Co5Ni2Pt5 in P21/m by r2SCAN → total magnetic moment per atom 1.17 μB per atom
Ta3C2 in No. 164 by r2SCAN → total magnetic moment per atom 0.00 μB per atom
YCuP2S6 in No. 4 by r2SCAN → total magnetic moment per atom 0.00 μB per atom
HfV2O7 in P21 by r2SCAN → total magnetic moment per atom 0.00 μB per atom
BiFeF4 in No. 126 by r2SCAN → total magnetic moment per atom 0.00 μB per atom
K2Ni(CN)4 in No. 14 by r2SCAN → total magnetic moment per atom 0.00 μB per atom
Li2PuGe2 in No. 139 by r2SCAN → total magnetic moment per atom 0.00 μB per atom
Zr4Ga3Si4 in No. 63 by r2SCAN → total magnetic moment per atom 0.00 μB per atom
Pr2Ni17 in P63/mmc by r2SCAN (remark: 4f moments left out) → total magnetic moment per atom 0.47 μB per atom
Ba3AlO3NHF in No. 64 by r2SCAN+rVV10 → total magnetic moment per atom 0.00 μB per atom
Bi12In19IrO48 in R-3 by HSEsol → total magnetic moment per atom 0.00 μB per atom
Cs6InAs3 in No. 11 by r2SCAN+rVV10 → total magnetic moment per atom 0.00 μB per atom
KCa2La2BiFe2TiO12 in No. 2 by r2SCAN (remark: the magnetic order is undecided) → total magnetic moment per atom 0.24 μB per atom
CaPm30N30S in No. 148 by r2SCAN (remark: 4f moments left out) → total magnetic moment per atom 0.00 μB per atom
Co8OsO4(SO4)7 in Cmm2 by r2SCAN+U (remark: the magnetic order is undecided) → total magnetic moment per atom 0.21 μB per atom
CaNi8Zn15 in No. 8 by r2SCAN → total magnetic moment per atom 0.00 μB per atom